DFT results

| formula | system | method | remark | result |
|---|---|---|---|---|
| an O vacancy near the interface of GeO2 on Ge(001) | 1.9 Å into the amorphous GeO2 from interface 1, total charge 0, reaction: Ge-Ge + HF → Ge-F + H-Ge | r2SCAN | one path at one site in one model; an end point may not be fully relaxed; not checked against measurements | relative energy of the initial state (zero: separated neutral site and HF gas molecule) -0.35 eV; transition-state energy relative to the isolated neutral site and gas-phase HF 1.42 eV |
| a regular Hf-O bond near the interface of orthorhombic Hf0.5Zr0.5O2(100) on amorphous SiO2 | 0.2 Å into the orthorhombic Hf0.5Zr0.5O2 from interface 1, total charge 0, reaction: among the atoms of Hf-O + HF, a step that breaks Zr-O, Hf-O, Hf-O, Hf-O, Si-O and F-H and forms Zr-O, Hf-O, Hf-O, Si-F and O-H | HSE06 | one path at one site in one model; an end point may not be fully relaxed; not checked against measurements | relative energy of the initial state (zero: separated neutral site and HF gas molecule) -0.28 eV |
| regular Al-O bond near the interface of amorphous Al2O3 on monolayer MoS2 | 2.1 Å into the amorphous Al2O3 from interface 1, total charge 0, reaction: among the atoms of Al-O + HF, a step that breaks Al-O, Al-O, Al-O and O-H and forms Al-O, Al-O and O-H | r²SCAN+rVV10 | one path at one site in one model; may include a change elsewhere in the stack; not checked against measurements | relative energy of the initial state (zero: separated neutral site and HF gas molecule) -0.08 eV; EFS − E(site⁰) − E(HF, gas) -0.38 eV |
| a regular Ga-O bond near the interface of amorphous SiO2 on β-Ga2O3(-201) | 0.0 Å into the β-Ga2O3 from interface 1, total charge 0, reaction: Ga-O + HF → Ga-F + H-O | HISS | one path at one site in one model; may include a change elsewhere in the stack; not checked against measurements | relative energy of the initial state (zero: separated neutral site and HF gas molecule) 0.15 eV; EFS − E(site⁰) − E(HF, gas) 0.25 eV |
| O vacancy near the interface in HfO2/SiO2/Si(110) | 0.5 Å into the amorphous SiO2 from interface 1, the upper (110) face of Si against SiO2, total charge 0, reaction: Si-Si + HF → Si-F + H-Si | HISS | one path at one site in one model; not checked against measurements | relative energy of the initial state (zero: separated neutral site and HF gas molecule) 1.34 eV; transition-state energy relative to the isolated neutral site and gas-phase HF 1.68 eV; EFS − E(site⁰) − E(HF, gas) -1.11 eV |